crystal; case; method; result
the transition state of the gas-phase protolysis TaHCp2Cl2 + HCl → TaCp2Cl3 + H2; singlet path; ωB97X-D3(BJ); "H···H distance (forming bond) 0.86 Å; Mayer BO (H-H, forming) 0.56"
transition state of the gas-phase oxidative addition Ir(Me-amd)(CO) + H2 → IrH2(Me-amd)(CO); "singlet path, step 2 of 2; Me-amd: N,N'-dimethylacetamidinate"; ωB97X-D3(BJ); "interatomic distance for the H–H bond that undergoes cleavage 0.89 Å; MBO(H–H), bond broken by the reaction 0.55; Ir-H bond distance (bond that forms during the reaction) 1.70 Å"